Pt3Ti2S4Se6 in P3m1 (at 2 GPa) was studied in rev-vdW-DF2, where its volume per atom equals 19.6 Å³ per atom.

Within vdW-DF-cx, Cd2Zn2Se3Te in C2 (-0.5% biaxial strain in the (001) plane) is found to have a calculated direct gap Eg,dir of 0.853 eV.